First-principles data

MgTaPt2 in P4/mmm, (110) surface, 8.1 Å film / DFT (PBEsol) / density of states within about 0.2 eV of the Fermi level: 0.667 states/eV per atom
SrIr2As2 in I4/mmm, (100) surface, 6.1 Å film / DFT (LDA) / density of states within about 0.2 eV of the Fermi level: 0.545 states/eV per atom
Co5CuGa4 in P4/mmm, (110) surface, 4.0 Å film / DFT (r2SCAN) / density of states within about 0.2 eV of the Fermi level: 0.513 states/eV per atom / spin polarisation near the Fermi level: -33.29 % / largest spin moment on one atom: 1.776 μB
Fe₄Ge, (110)-oriented slab, ≈9 Å thick, Fe → Co substitution at the outermost Fe sites / hybrid DFT (HSE06) / density of states within about 0.2 eV of the Fermi level: 0.335 states/eV per atom / spin polarisation near the Fermi level: -10.56 % / largest spin moment on one atom: 3.112 μB
GaCr₃C in Cmcm, (110) face, 10.9 Å thick / DFT (PBEsol) (remark: doubtful) / density of states within about 0.2 eV of the Fermi level: 0.937 states/eV per atom
Cu₅Ni in P-3m1, (10-10) face, 8.7 Å thick / DFT (LDA) / density of states within about 0.2 eV of the Fermi level: 0.544 states/eV per atom / largest spin moment on one atom: 0.001 μB
Al₂Y₄La in R-3m, (11-20) face, 8.0 Å thick / r2SCAN+SOC / density of states within about 0.2 eV of the Fermi level: 1.242 states/eV per atom
Ni₃Co₃Fe in R3m, (11-20) face, 4.9 Å thick / optPBE-vdW / density of states within about 0.2 eV of the Fermi level: 1.295 states/eV per atom / spin polarisation near the Fermi level: -74.29 % / largest spin moment on one atom: 2.875 μB